orthorhombic SrCuO2, Y at the Sr position, site fraction 1/8 / GGA-PBEsol / density of states within about 0.4 eV of the Fermi level 0.224 states/eV per atom
TiNi2Si6 in #164, Hf at the Ti position, site fraction 1/4 / r²SCAN / density of states within about 0.4 eV of the Fermi level 0.344 states/eV per atom
Pu2Ir3Rh3B4 in P6/mmm, neutral B vacancy (next to 6 Ir), 24-atom cell / GGA-PBEsol / density of states within about 0.4 eV of the Fermi level 1.082 states/eV per atom / spin polarisation near the Fermi level 73.26 % / net spin moment of the cell 20.68 μB / largest spin moment on one atom 4.828 μB
Ti2InN MAX phase, As at the In position, As doping level: 25% / r2SCAN+D3(BJ)-ATM / density of states within about 0.4 eV of the Fermi level 0.507 states/eV per atom
Sc2VFeO6 in #14 / GAM / density of states within about 0.4 eV of the Fermi level 0.734 states/eV per atom / spin polarisation near the Fermi level 3.49 % / largest spin moment on one atom 3.816 μB
gamma′-TaCo3, Sn at the Ta position, site fraction 1/8 / HSE / density of states within about 0.4 eV of the Fermi level 0.301 states/eV per atom
Ta4NbN5 in #8, Hf at the Ta position (site 3 of 4), site fraction 1/12 / AM05 / density of states within about 0.4 eV of the Fermi level 0.231 states/eV per atom
BaYP2O8 in #164, Si at the P position, site fraction 1/6 / GGA-PBEsol / density of states within about 0.4 eV of the Fermi level 0.768 states/eV per atom
fluorite-type PtAl2 in Fm-3m, V substituting for Pt, 1 in 8 / HISS / density of states within about 0.4 eV of the Fermi level 0.316 states/eV per atom / spin polarisation near the Fermi level 1.51 % / net spin moment of the cell 4.624 μB / largest spin moment on one atom 3.304 μB
RhAuSn2 in #164, Fe at the Rh position, site fraction 1/9 / r²SCAN / density of states within about 0.4 eV of the Fermi level 0.440 states/eV per atom / spin polarisation near the Fermi level -1.09 % / largest spin moment on one atom 2.607 μB
Ti5Ni7 in #164, Cu at the Ni position (12-fold site), site fraction 1/21 / HSE03 / density of states within about 0.4 eV of the Fermi level 0.901 states/eV per atom
Mn2FeB2 in #127, S at the B position, S doping level: 12.5% / HSE / density of states within about 0.4 eV of the Fermi level 0.219 states/eV per atom / spin polarisation near the Fermi level -10.78 % / net spin moment of the cell 35.76 μB / largest spin moment on one atom 3.472 μB